Calculated properties

- 4H-SiC [P63mc], S on C's site next to interstitial O, 4H polytype, charge +1, spin 1/2, on the quasi-cubic site of C, about C1 symmetry, nucleus: C with 3 Si at 1.80 to 1.90 Å, with the most spin: HSE06 (remark: this charge is never the stable one) principal ¹³C hyperfine value (smallest in size) 16.0 MHz, principal ¹³C hyperfine value (middle in size) 16.5 MHz, principal ¹³C hyperfine value (largest in size) 192 MHz, core-polarization part of the isotropic ¹³C hyperfine coupling -67.7 MHz
- diamond (C), Be_C-Vac_C, charge -2, spin 1, about C3v symmetry, nucleus: C with 3 C at 1.51 to 1.52 Å, with the most spin, mean of 3 alike: HSE06 principal ¹³C hyperfine value (smallest in size) 105 MHz, principal ¹³C hyperfine value (middle in size) 105 MHz, principal ¹³C hyperfine value (largest in size) 183 MHz, core-polarization part of the isotropic ¹³C hyperfine coupling -28.9 MHz